Simulation summary

A (100) slab of perovskite LuGaO3 in #62 (t_film = 5.5 Å) was studied in PBEsol, where its E_vac − E_CBM equals 3.38 eV. Within r²SCAN, the (100) surface of Mg3Hg2Se5 in I-4m2 (8.5 Å film) is found to have a specific surface energy of 0.38 J/m². Within vdW-DF-cx, V_{Zr}^× in Zr2TiGeO8 in #12 (36-atom simulation cell, with respect to the elemental phases) (remark: doubtful: it includes the strain energy of another functional's geometry) is found to have an energy of formation of 17.07 eV. As_{P} in YFe2GeP in #107 (1 of 5 replaced) was studied in PET-MAD-S 1.6 (machine-learned potential), where its substitution energy E_sub equals 0.94 eV. Within BEEF-vdW, the (100) surface of NiSiSe in Pca21 (8.5 Å film) (remark: doubtful: it includes the strain energy of another functional's geometry) is found to have a specific surface energy of 0.78 J/m². Within PBEsol, a (110) slab of NiBiO4 in #109 (t_film = 9.5 Å) is found to have an electronic density of states near the Fermi level (within about 0.2 eV) of 0.270 states/eV per atom, a spin polarisation of the electronic states near the Fermi level of -34.41 % and a maximum spin magnetic moment on a single atom of 0.642 Bohr magnetons. A neutral Mo vacancy in a sheet of HfMo2O8 (33-atom cell) was studied in r²SCAN, where its thickness t measured between outermost atomic centres equals 6.861 Å, its average outward relaxation of the first-neighbor shell around the defect equals -0.664 Å and its largest displacement magnitude among host-lattice atoms equals 1.987 Å. Within HSEsol, La2Au3Zn6 in #157 is found to have an electronic density of states near the Fermi level (within about 0.4 eV) of 0.499 states/eV per atom.